crystal  symmetry  system  theory  remark  result
Ti₅VNiPd  Pmm2  +3% equibiaxial strain in (100)  DFT-r2SCAN  -  lowest ω_opt(Γ) (< 0 if imaginary) 135.1 cm-1
CdHg₃Zn₂S₆  P3m1  -  DFT-r2SCAN  doubtful  κ_L,c(300 K) 0.580 W/m-K
Rb₂NaInI₄  P2/m  -1.5% equibiaxial strain in (100)  DFT-r2SCAN  -  mean atomic volume 43.9 Å^3/atom
Ru₂CuPtO₈  Immm  -1.5% (100) biaxial strain, out-of-plane dimension fixed  r²SCAN-L  -  computed band gap 0.00 eV
ordered Al₀.₂₅In₀.₇₅S₂  Cm  -  DD-PBE0+SOC  -  computed band gap 1.91 eV
TaW₂C₂  Immm  -  DFT (LDA)  -  mean atomic volume 11.7 Å^3/atom
ordered Sn₀.₂₅Si₀.₃₇₅Ge₀.₃₇₅  Pm  -1% strain applied along the [001] axis  SevenNet-0 (machine-learned potential)  -  mean atomic volume 24.9 Å^3/atom
BaPdGe3  I4mm  -  DFT (LDA)  -  mean atomic volume 20.6 Å^3/atom